Calculated properties

r²SCAN predicts that an In atom (bonded to 5 O; to 6 O without the defect; 3.70 Å from the defect) at an O vacancy holding two H (charge +2; as one H on metal and a hydroxyl; the missing O was bonded to 1 In, 1 Ga and 1 Zn; nearest metals Zn at 1.9 Å, Ga at 1.9 Å, In at 2.3 Å, Ga at 3.3 Å and In at 3.7 Å) in amorphous In-Ga-Zn oxide (In:Ga:Zn = 3:2:1) (remark: not checked against measurements; a learned potential made the glass; without the cell's charged background, about 0.2 eV higher per unit of positive charge; with the core hole its sign may differ) has an initial-state In 1s binding-energy shift (relative to its element's mean in the defect-free film) of 0.01 eV and an initial-state In 1s binding-energy shift (relative to the same atom without the defect) of 0.10 eV.

r²SCAN predicts that an In atom (bonded to 6 O; 3.51 Å from the defect) at interstitial H (charge -1; as a hydroxyl; nearest metals Zn at 2.6 Å, In at 2.6 Å, In at 2.7 Å, In at 2.8 Å and In at 2.8 Å) in amorphous In-Zn mixed oxide with a molar In-to-Zn ratio of 5:1 (remark: not checked against measurements; a learned potential made the glass; it may ionize in a larger cell; metals trap two of the electrons, and in HSE06 such forms are almost never as stable as charge +1; includes a lasting rearrangement of the glass; without the cell's charged background, about 0.2 eV higher per unit of positive charge; with the core hole its sign may differ) has an initial-state In 1s binding-energy shift (relative to its element's mean in the defect-free film) of -0.32 eV and an initial-state In 1s binding-energy shift (relative to the same atom without the defect) of 0.01 eV.